Crystal	Space group	Case	Theory	Remark	Result
cubic Sc2O3	Ia-3	Zr on Sc's site next to a vacancy of O, in its lowest form at each charge	r²SCAN	not checked against measurements	algebraically smallest eigenvalue of Pij, the elastic dipole tensor, in the +1 charge state with EF at the valence-band edge (positive if the crystal expands) 0.9 eV; median eigenvalue of Pij for q = +1 and EF = Ev (positive = lattice expansion) 2.4 eV; elastic dipole tensor, max. principal value (q = +1, EF at VBM, > 0 for expansion) 3.1 eV
non-crystalline In–Ga–Zn oxide with [In]:[Ga]:[Zn] = 10:1:1	-	O atom (neighbours In at 2.07 Å (which has 5 O), In at 2.12 Å (6 O), In at 2.13 Å (6 O); 2.69 Å from the defect) at interstitial H (charge -1; as H on metal; nearest metals In at 1.8 Å, Ga at 2.3 Å, In at 2.9 Å, In at 2.9 Å and In at 3.7 Å)	r²SCAN	not checked against measurements; a learned potential made the glass; usually not the lowest form at this charge; without the cell's charged background, about 0.2 eV higher per unit of positive charge; with the core hole its sign may differ	initial-state O 1s core-level binding energy shift relative to the O average in the defect-free film -0.38 eV; O 1s BE shift (initial state only, same atom, defective minus pristine) -0.65 eV
decomposition of *(CH3)2NNH2 to *N(CH3)2 and *NH2 on NH-modified Mo(110) (NH coverage 10.7 nm⁻²)	-	simulation cell of 1.12 nm² in the surface plane	optB88-vdW//rev-vdW-DF2	the same calculation in rev-vdW-DF2 missed its lab check on clean surfaces' barriers; any barrier to entering the layer is left out; further bonds break past the saddle	TS energy vs. gas-phase reactant -0.01 eV
amorphous In-Ga oxide (In:Ga = 2:1)	-	In atom (bonded to 6 O; 3.70 Å from the defect) at an O vacancy (charge +2; the missing O was bonded to 2 In and 1 Ga; nearest metals Ga at 2.6 Å, In at 2.6 Å, In at 2.8 Å, In at 3.2 Å and In at 3.4 Å)	LAK on r2SCAN geometries	such values missed their lab check, which had only other elements; a learned potential made the glass; includes a lasting rearrangement of the glass	C_Q (e²qQ/h) of ¹¹⁵In 201 MHz
TiN(111), with a full layer of NH in the places of the next N	-	C atom (bonded to 3 H and C; one of 2 alike) of intact adsorbed AlMe2(OiPr), coverage 1.08 per nm²	PBEsol ΔSCF on r2SCAN+rVV10 geometries	its lab check passed, but had no case like this; an idealized termination; the hole is probably overscreened in this small cell	C 1s binding energy (referenced to the Fermi level, calibrated to one measured line) 285.52 eV
gas-phase formation of W(PH2)Cl5 and HCl from WCl6 and PH3 by protonolysis	-	-	transition-state theory with Eckart tunneling on PW6B95-D3(BJ)//ωB97X-D3(BJ)	the same calculation in ωB97M-V missed its lab check on rates	base-10 logarithm of the limiting high-pressure rate constant k∞ in cm³ molecule⁻¹ s⁻¹ at 100 °C -30.3; base-10 logarithm of the limiting high-pressure rate constant k∞ in cm³ molecule⁻¹ s⁻¹ at 200 °C -26.6; base-10 logarithm of the limiting high-pressure rate constant k∞ in cm³ molecule⁻¹ s⁻¹ at 300 °C -24.1; base-10 logarithm of the limiting high-pressure rate constant k∞ in cm³ molecule⁻¹ s⁻¹ at 400 °C -22.4
clean Co(0001)	-	reaction TiCl2* → TiCl* + Cl* (further dissociation; following TiCl4 → TiCl3* + Cl* and then TiCl3* → TiCl2* + Cl*; the grafted Ti is bonded to four Co of the surface), 0.84 nm² slab cell	transition-state theory on rev-vdW-DF2//r2SCAN+rVV10	not checked against measurements	log k (base 10, s⁻¹), 100 °C 4.1; log k (base 10, s⁻¹), 200 °C 5.9; log k (base 10, s⁻¹), 300 °C 7.1; log k (base 10, s⁻¹), 400 °C 7.9
surface reaction SiH3Cl(a) → SiH3(a) + Cl(a) on the Si termination of HfSi(210) (unit cell axes b < c < a)	-	-	rev-vdW-DF2	not checked against measurements	ΔE_rxn (species adsorbed separately) -0.42 eV
gas-phase reaction MoO2(acac)2 + cyclo[NHSiH2NHSiH2] → MoO2(cyclo[NSiH2NHSiH2])(acac) + Hacac	-	second reactant: a molecular model of a silazane ring of two Si; surface modeled: silicon nitride; Hacac: acetylacetone (enol), acac: acetylacetonate	r2SCAN-D4//ωB97X-D3(BJ) (ωB97X-V for some structures)	not checked against measurements; the saddle lies below the separated products; a structure keeps a stray imaginary mode	activation enthalpy ΔH‡ at 298 K for the singlet pathway from isolated reactants -0.2 kJ/mol
monoclinic HfO2	P2_1/c	Ba incorporated on the Hf sublattice paired with S incorporated on the O sublattice, most stable configuration of each charge state	DD-r2SCAN	not checked against measurements	minimum principal component of the elastic dipole tensor for q = 0 (positive = expansive) 15.2 eV; middle principal value of the elastic dipole tensor Pij at q = 0 (positive = expands the crystal) 32.2 eV; largest principal value of the elastic dipole tensor in charge state 0 (positive for lattice expansion) 42.4 eV
bare monoclinic ZrO2(001)	-	ordered monolayer of the carboxylic acid C19H38O2 (R-COOH → RCOO* + H*, R = octadecyl, H* on a surface anion), 2.48 molecules per nm², 2 per cell	r2SCAN+rVV10 on rev-vdW-DF2 geometries	not checked against measurements; the surface may rebuild to a lower form; includes a rearrangement of the surface	monolayer formation energy per molecule from the uncoated substrate and the vapor (negative values favorable) -4.04 eV
monoclinic ordered Ga0.125Al0.875N	Cm	B incorporated on the Ga sublattice, alloy with ordered site occupancies, growth conditions best suited to forming the defect, μ_B − μ_B(elemental) = -1.45 eV, μ_Ga − μ_Ga(elemental) = 0 eV	r2SCAN with HSE06 band edges + a polaron self-interaction correction	not checked against measurements	formation energy E_f of the defect with charge +1 for a Fermi level at the top of the valence band 1.24 eV
Si2Cl6(ads) on (Co,Si)-terminated CoSi(100) with preadsorbed Co (20.5 nm⁻²)	-	simulation cell of 1.17 nm² in the surface plane	optB88-vdW//rev-vdW-DF2	the same calculation in rev-vdW-DF2 missed its lab check on clean surfaces; it may split as it lands	energy of adsorption (negative = exothermic) -1.01 eV
O3 adsorbed on fluorinated α-Al2O3(0001), with 5.1 terminal F and 5.1 bridging F per nm²	-	coverage 0.73 per nm², intact	RPBE-D3//r2SCAN+rVV10	not checked against measurements	adsorption energy, defined as E(adsorbate/surface) − E(surface) − E(free adsorbate) -0.34 eV
antipolar orthorhombic (Pbca) ZrO2 with Ca on 6.25% of the cation sites and compensating vacancies on 3.12% of the O sites	-	clamped to the polar phase's (111) plane at 0% biaxial strain, in its own lowest orientation, one quasi-random Zr30Ca2O62 cell	r2SCAN+rVV10	-	volume/cation 34.06 Å^3; mean in-plane stress (tensile positive) 0.4 GPa
amorphous gallium zinc oxide with an atomic Ga:Zn ratio of 2:1	-	O atom (bonded to 2 Ga and 1 Zn; 2.69 Å from the defect) at an O vacancy with one H 4.1 Å away (charge -1; as H on metal; the missing O was bonded to 2 Ga and 1 Zn; the metals nearest to the vacant site are Zn at 1.3 Å, Ga at 1.4 Å, Ga at 2.5 Å, Ga at 3.3 Å and Ga at 3.7 Å)	LAK on r2SCAN geometries	such values missed their lab check; a learned potential made the glass; metals trap two of the electrons; includes a lasting rearrangement of the glass	¹⁷O NMR quadrupolar coupling parameter C_Q 3.55 MHz
cubic CuPd	Pm-3m	tensile axis ∥ [111], all other σij = 0	r²SCAN	-	σ_true at 1% tensile strain 2.27 GPa; σ_true at 2.5% tensile strain 5.22 GPa; σ_true at 5% tensile strain 9.17 GPa; σ_true at 7.5% tensile strain 12.1 GPa
amorphous In-Zn oxide (In:Zn = 2:1)	-	In atom (neighbours O at 2.01, 2.10, 2.11 and 2.13 Å; nearest metal In at 3.19 Å; 2.47 Å from the defect) at an O vacancy (charge +2; the missing O was bonded to 4 In; nearest metals In at 2.3 Å, In at 2.4 Å, In at 2.5 Å, In at 2.8 Å and Zn at 3.4 Å)	HSE06 on r2SCAN geometries	such values missed their lab check, which had only other elements; a learned potential made the glass	C_Q (e²qQ/h) of ¹¹⁵In -244 MHz; quadrupolar asymmetry parameter ηQ 0.88
Ta	Im-3m	Pd on Ta's site at the top of the slip by 1/2[1-11] on (110)	PBEsol on r2SCAN geometries	not checked against measurements	segregation energy at the site closest to the fault plane (negative = bound) 0.128 eV; segregation energy at the lowest-energy site near the fault (negative = bound) 0.033 eV
cubic Cu	Fm-3m	F randomly substituted for Cu, c = 12.0/100 per lattice site	PBEsol	the lattice partly rebuilt itself on relaxing	mass per unit volume 8.37 g/cm³; volumetric strain with respect to the ideal crystal with an equal number of sites (error bar of at least 0.5 percentage points) 2.0 %
aqueous Zr(OH)3-OZr(OH)3 + HF reaction (Zr–O cleavage, ZrO2 cluster model)	-	etchant at 1 mol/L, no additional explicit waters, path with prior binding of the new group to the metal	r2SCAN-D4/SMD//B3LYP-D4	this method missed its lab check; includes the metal's uptake of water; the metal may hold too few waters; forms with a further bridge, which can be much lower, were left out	complexation free energy at 25 °C (reactant complex minus separated reactants) -21.9 kJ/mol; Gibbs energy of activation for TS1 measured from the separated reactants (Zr-F formation and H transfer, 25 °C) -17.7 kJ/mol; G_rel of the 1st intermediate (intact bond, new metal-bound group other than H2O, T = 25 °C, referenced to separated reactants) -78.7 kJ/mol; Gibbs free energy of the second transition state (H transfer) relative to the separated reactants at 25 °C -23.6 kJ/mol; ΔG(separated reactants → Int2) at 25 °C, with the bond still intact and a new ligand other than water on the metal -57.1 kJ/mol; ΔG(TS3, Zr–O cleavage) vs. separated reactants at 25 °C -25.2 kJ/mol
the first intermediate in the aqueous cleavage of the Ge-N bond of GeF3-NH2 (a cluster model of the oxidised surface of a nitride of Ge) by OH⁻	-	3 further explicit waters, etchant at 1 mol/L, associative path; at this point: adduct	B3LYP-D4/C-PCM	-	length of the Ge–N bond to the leaving group 1.838 angstrom; new-bond length d(Ge–O) 1.803 angstrom; entering group–reaction centre–leaving group bond angle 124 degrees
O-deficient, Ca-doped monoclinic Hf0.75Zr0.25O2 (P21/c), 3.12% of cation sites holding Ca and 1.56% of O sites empty for charge neutrality	-	0 GPa, Hf23Zr8CaO63 quasirandom supercell, single configuration	HSE06 on r2SCAN+rVV10 geometries	not checked against measurements	calculated bandgap energy (counting any defect levels) 5.27 eV
amorphous In-Ga-Zn oxide (In:Ga:Zn = 3:2:1)	-	O atom (bonded to 1 In, 1 Ga and 2 Zn; 2.81 Å from the defect) at an O vacancy with one H 2.8 Å away (charge -1; as H on metal; the missing O was bonded to 4 In; the metals nearest to the vacant site are In at 1.7 Å, In at 2.0 Å, In at 2.2 Å, In at 2.4 Å and Ga at 3.4 Å)	r²SCAN	not checked against measurements; a learned potential made the glass; it may ionize in a larger cell; metals trap two of the electrons, and in HSE06 such forms are almost never as stable as charge +1; without the cell's charged background, about 0.2 eV higher per unit of positive charge; with the core hole its sign may differ	initial-state O 1s core-level binding energy shift relative to the O average in the defect-free film -0.12 eV; O 1s BE shift (initial state only, same atom, defective minus pristine) -0.33 eV
EtOH adsorbed on AlN(0001), with OH on three in four of the top Al atoms and H2O on the rest	-	coverage 1.00 per nm², intact	r2SCAN+rVV10	the slab has an unscreened polarization field; the surface is metastable, as it has a lower form	net Bader charge of the adsorbate 0.00 e; adsorption-induced vacuum level shift -0.37 eV
bare (101)-oriented anatase TiO2 substrate	-	ordered monolayer of the carboxylic acid C12H25NO2 (R-COOH → RCOO* + H*, R = 11-aminoundecyl, H* on a surface anion)	optB88-vdW on rev-vdW-DF2 geometries	not checked against measurements; a small difference, which magnifies errors	grafting energy per additional molecule between grafting densities of 2.58 and 3.45 nm⁻² (negative = favourable) -2.8 eV; grafting energy per additional molecule between grafting densities of 3.45 and 5.17 nm⁻² (negative = favourable) -2.8 eV
reaction Hf(N(CH3)2)2(NH3)(Cp)* → Hf(N(CH3)2)2(NH2)(Cp)* + H* on Hf/N-terminated HfN(100)	-	-	harmonic transition-state theory on optB88-vdW//rev-vdW-DF2	the same calculation in rev-vdW-DF2 missed its lab check on barriers; the barrier may be too low, as DFT didn't follow the whole path	lg(k_fwd/s⁻¹) at 200 °C 4.7; lg(k_fwd/s⁻¹) at 300 °C 6.2; lg(k_fwd/s⁻¹) at 400 °C 7.2; log10 of the reverse rate coefficient in s⁻¹ per surface site at 300 °C, for unit coverages of the reacting species -9.5
Si–Ge bond cleavage in SiH(GeH3)F-GeH3 (a cluster model of SiGe) by OH⁻ in aqueous solution	-	3 additional explicit water molecules, 1 M etchant, associative mechanism	PBE0-D3(BJ)/SMD//B3LYP-D4	this method missed its lab check; ωB97M-V's barriers for Ge and SiGe are far above those from measured etch rates	Gibbs energy of activation at 25 °C taken as the largest increase from the reactants or any preceding minimum 34.5 kJ/mol; base-10 logarithm of the per-bond Eyring rate in s⁻¹ at 25 °C and an etchant concentration of 1 mol L⁻¹ 6.7
CH3C5H5* → CH3C5H4* + H* on Rh(100)	-	MeCpH: 1-methylcyclopentadiene	rev-vdW-DF2	not checked against measurements	ΔE_rxn (species adsorbed separately) -0.74 eV
4H-SiC	-	Rh interstitial, 4H polytype, charge +2, spin 1/2, about Cs symmetry, nucleus: Si with 4 C at 1.85 to 1.94 Å, 2.65 Å from the atom with the most spin	r2SCAN on HSE06 geometries	the isotropic part lacks core polarization	isotropic ²⁹Si hyperfine parameter A_iso -19.8 MHz; anisotropic part b of the silicon-29 hyperfine interaction (where A∥ = a + 2b) -1.58 MHz
hexagonal La2O3	-	native O interstitial paired with a native O interstitial, charge -1, spin 1/2, about C1 symmetry, nucleus: O with 6 O at 2.41 to 2.65 Å and 6 La at 2.53 to 2.72 Å, part of the defect and with the most spin	HSE06	this charge is never the stable one	oxygen-17 hyperfine interaction tensor eigenvalue closest to zero 74.1 MHz; ¹⁷O A-tensor eigenvalue of intermediate magnitude 75.2 MHz; oxygen-17 hyperfine interaction tensor eigenvalue farthest from zero -272 MHz; core correction A1c to the ¹⁷O Fermi-contact hyperfine coupling 100 MHz
oxygen vacancy (V_O) in amorphous indium tungsten oxide with In:W = 5:1	-	-	HSE06 (relaxed in HSE06)	a learned potential made the glass; not checked against measurements; the RPA puts such levels lower in energy; single trapped electrons weren't searched, and may be lower in hybrids; leaves out sites that trap nothing; at some sites another trap is over 1 eV lower	site-to-site variation (standard deviation) of the +2/0 defect level 0.49 eV; standard deviation over sites of the transition level ε(+2/0), including any exothermic hop at each charge 0.47 eV; inter-site standard deviation of the ε(+2/0) transition level, same-site charge states 0.47 eV